Computed values

HSE06-D3(BJ)//r2SCAN+rVV10 run on α-cristobalite SiO2(101) at a hydroxyl coverage of 4.9 nm⁻² (one OH per silanol Si), reaction O-W(NtBu)2(NMe2)* + N2H4 → O-W(NtBu)2(NHNH2)* + HNMe2 (co-reactant's ligand exchange; following O-H* + W(NtBu)2(NMe2)2 → O-W(NtBu)2(NMe2)* + HNMe2; the grafted W is bonded to one O of the surface), simulation cell of area 1.63 nm² finished: computed gap between the highest occupied and lowest unoccupied levels of the unreacted thin slab (surface states included) = 5.08 eV, top of the slab's occupied states referenced to vacuum before the step = -6.15 eV, vacuum-referenced LUMO level of the slab prior to the reaction = -1.07 eV, computed energy gap of the thin slab including surface states at the reaction's saddle point = 4.28 eV, computed thin-slab band gap including surface states after the reaction and removal of any gaseous product = 4.93 eV, E_HOMO − E_vac of the slab after the reaction step with any gaseous product removed = -6.41 eV